{"compound": "HfZrO₄ (HZO)", "space_group": "Pc", "system": "F incorporated on the O sublattice (F_O), polar orthorhombic phase, Hf and Zr in alternate (001) planes, charge -1, at a 3-fold site of O, C1 symmetry", "method": "r²SCAN", "average F–Zr bond length over 2 bonds to the defect F [Å]": 2.228, "total spin moment m_spin [Bohr magnetons]": 0}